DFT results

Formula & Space group & Case & Functional & Remark & Average nearest-neighbor distance [Å] & Extent of the slab's atomic coordinates along the surface normal [Å] & Shortest interatomic contact [Å] \\
\hline
NiAs-type ScTe & - & (112̄0) face, 10.1 Å thick film & DFT-r2SCAN & - & 2.870 & 8.659 & 2.805 \\
P₂Pd₇Sn & Fmmm, No. 69 & (110) face, 4.0 Å thick film & DFT-r2SCAN & - & 2.438 & 2.499 & 2.322 \\
Cs₄O₄Ru & I4/m, No. 87 & (001) face, 11.8 Å thick film & DFT-HSE06 & not the ground state & 2.256 & 9.257 & 1.883 \\
As₄BeMgSn₂ & I4̄, No. 82 & (100) face, 5.8 Å thick film & DFT-HSE06 & - & 2.371 & 5.041 & 2.150 \\
P₂Zn & Pna2₁, No. 33 & (100) face, 4.6 Å thick film & DFT-HSE06 & - & 2.224 & 2.752 & 2.170 \\
Ge₄MoNb & C2/m, No. 12 & (100) face, 12.5 Å thick film & DFT-r2SCAN & - & 2.667 & 10.86 & 2.610 \\
InN₂Sc & Pmc2₁, No. 26 & (010) face, 12.2 Å thick film & DFT-HSE06 & - & 2.074 & 9.989 & 2.023 \\
As₂O₂Sr₂Zn₃ & I4/mmm, No. 139 & (100) face, 8.1 Å thick film & DFT-HSE06 & - & 2.326 & 6.458 & 1.992 \\
CuIO₆Sr & P312, No. 149 & (112̄0) face, 7.7 Å thick film & DFT-r2SCAN & - & 1.901 & 7.085 & 1.760 \\
CaSnZn & P6₃mc, No. 186 & (101̄0) face, 4.0 Å thick film & DFT-r2SCAN & - & 2.725 & 2.511 & 2.531 \\
Ga₂Nb₂Ti & P4/mbm, No. 127 & (100) face, 13.6 Å thick film & DFT-r2SCAN & - & 2.590 & 12.41 & 2.491 \\
F₆PdZn & R3̄, No. 148 & (112̄0) face, 7.5 Å thick film & DFT-r2SCAN & - & 1.912 & 7.112 & 1.869 \\
SrNiSi & P213 & (110) surface, 8.8 Å film & DFT-r2SCAN & - & 2.438 & 8.368 & 2.184 \\
N₂TiZr₂ & C2/m, No. 12 & (001) face, 11.3 Å thick film & DFT-r2SCAN & - & 2.065 & 9.990 & 1.875 \\
CuPt₅ & Cmmm, No. 65 & (010) face, 11.6 Å thick film & DFT-r2SCAN & - & 2.698 & 9.607 & 2.682 \\
I₃InMn & C2/m, No. 12 & (110) face, 8.5 Å thick film & DFT-PBEsol & not the ground state & 2.775 & 6.925 & 2.595 \\